First-principles data

At the optB88-vdW//rev-vdW-DF2 level, Mo((CH3)3CN)2(N(CH3)2)2 adsorbed on Mo(321) precovered with 5.4 Al per nm² (simulation cell of 1.67 nm² in the surface plane) (remark: the same calculation in rev-vdW-DF2 missed its lab check on clean surfaces; an adsorbed state may be short-lived) shows a change in adsorption energy from the clean surface (positive if weaker) of 1.64 eV.

According to RPBE//rev-vdW-DF2, atomic Ni adsorbed on Al/Ni-terminated NiAl(110) precovered with 2.4 Ni(Cp) per nm² (1.64 nm² cell) (remark: the same calculation in rev-vdW-DF2 missed its lab check on clean surfaces; the clean surface's cell may differ in width) has a change in adsorption energy from the clean surface (positive if weaker) of -0.31 eV.

According to optB88-vdW//rev-vdW-DF2, PF3 adsorbed on Ni/Si-terminated NiSi(111) precovered with 13.0 Si per nm² (1.54 nm² cell) (remark: the same calculation in rev-vdW-DF2 missed its lab check on clean surfaces; the search may have missed a lower arrangement of the layer; the clean surface's cell may differ in width) has a change in adsorption energy from the clean surface (positive if weaker) of 0.46 eV.

At the optB88-vdW//rev-vdW-DF2 level, cyclo[CCHCHCHCH] adsorbed on Si-terminated C54-TiSi2(111) precovered with 2.2 Ti(Cp) per nm² (1.82 nm² cell) (remark: the same calculation in rev-vdW-DF2 missed its lab check on clean surfaces; the surface itself rearranges; the clean surface's cell may differ in width) shows a change in adsorption energy from the clean surface (positive if weaker) of 0.64 eV.

According to optB88-vdW//rev-vdW-DF2, the oxygen adatom on the (111) face of rhodium with a pre-existing C5H5 adlayer of 1.3 rings per nm² (simulation cell of 1.57 nm² in the surface plane) (remark: the same calculation in rev-vdW-DF2 missed its lab check on clean surfaces; the clean surface's cell may differ in width) has a change in adsorption energy from the clean surface (positive if weaker) of -0.01 eV.

At the optB88-vdW//rev-vdW-DF2 level, CH3CHOH* on PhEt-covered Ru(0001) (1.3 PhEt nm⁻²) (1.59 nm² cell, PhEt: ethylbenzene) (remark: the same calculation in rev-vdW-DF2 missed its lab check on clean surfaces; the clean surface's cell may differ in width) shows a change in adsorption energy from the clean surface (positive if weaker) of 0.10 eV.

At the optB88-vdW//rev-vdW-DF2 level, Co(tmeda)Cl2 adsorbed on Co/Si-terminated CoSi(100) precovered with 14.1 Si per nm² (1.56 nm² cell, tmeda: tetramethylethylenediamine) (remark: the same calculation in rev-vdW-DF2 missed its lab check on clean surfaces; the surface itself rearranges; an adsorbed state may be short-lived; it binds differently on the clean surface) shows a change in adsorption energy from the clean surface (positive if weaker) of 1.38 eV.

According to rev-vdW-DF2, the Ta(CH3O)5 adsorbate on the Al termination of Al3Ta(110) with an existing CH3 adlayer (7.5 CH3 nm⁻²) (simulation cell of 1.86 nm² in the surface plane) (remark: this method missed its lab check on clean surfaces; an adsorbed state may be short-lived; it binds differently on the clean surface) has a change in adsorption energy from the clean surface (positive if weaker) of 2.81 eV.

At the r2SCAN+rVV10//rev-vdW-DF2 level, SiH2Cl adsorbed on Si-terminated tetragonal MoSi2(112) precovered with 4.0 N(CH3)2 per nm² (simulation cell of 1.24 nm² in the surface plane) (remark: the same calculation in rev-vdW-DF2 missed its lab check on clean surfaces; an adsorbed state may be short-lived) shows a change in adsorption energy from the clean surface (positive if weaker) of 0.46 eV.

According to rev-vdW-DF2, BH3 adsorbed on F-precovered Ir(111) with 13.6 F atoms per nm² (simulation cell of 1.03 nm² in the surface plane) (remark: this method missed its lab check on clean surfaces; it binds differently on the clean surface) has a change in adsorption energy from the clean surface (positive if weaker) of 2.61 eV.

At the r2SCAN+rVV10//rev-vdW-DF2 level, the Co(CH2CHCH2)(CO)3 adsorbate on the CoAl(110) slab with mixed Al–Co termination and a pre-existing adlayer of 6.3 CH3 units per nm² (simulation cell of 1.6 nm² in the surface plane) (remark: the same calculation in rev-vdW-DF2 missed its lab check on clean surfaces; the program warned about an electronic state; the slab's lower magnetic state isn't used; it binds differently on the clean surface) shows a change in adsorption energy from the clean surface (positive if weaker) of 0.34 eV.

At the optB88-vdW//rev-vdW-DF2 level, Al(CH3CH(CH2)CH3)3 adsorbed on Al-terminated θ-CuAl2(001) precovered with 1.6 acac per nm² (1.83 nm² cell, acac: acetylacetonate) (remark: the same calculation in rev-vdW-DF2 missed its lab check on clean surfaces; an adsorbed state may be short-lived) shows a change in adsorption energy from the clean surface (positive if weaker) of 0.26 eV.

According to RPBE//rev-vdW-DF2, SiH2Cl2 adsorbed on Ni-terminated δ-Ni2Si(100) (axes b < a < c) precovered with 2.9 CH2CHCH2 per nm² (simulation cell of 1.05 nm² in the surface plane) (remark: the same calculation in rev-vdW-DF2 missed its lab check on clean surfaces; the layer rearranges into a higher form than its reference, and a lower one may exist; it may split as it lands) has a change in adsorption energy from the clean surface (positive if weaker) of 0.97 eV.